Task: estimate the WC result for Mo substituting for Ge (5-fold site) in Ru2Ge3 (P-4c2) (8.33% Mo) (remark: doubtful: the moment doesn't fit the electron count, so bands are partly filled on this k-mesh).
Answer: cell spin magnetic moment 1.895 μB and max. atomic spin moment m_s 0.888 μB

Task: estimate the r2SCAN result for Ti4N4SO (Cm).
Answer: direction-averaged hole mass m_h (harmonic mean) 3.250 m0 and frequency of the highest optical mode at Γ in the computed cell 872.5 1/cm

Q: What does HSE06 give for InGa7PSb7 (Cm)?
A: The calculated largest spacing between adjacent energy levels near the Fermi level is 0.746 eV and the calculated HOMO-LUMO gap is 0.746 eV.

Q: What does r2SCAN give for Ti3RuCoCu (P4mm)?
A: The mean density of states in a window of roughly ±0.4 eV centred on E_F is 0.854 states/eV per atom.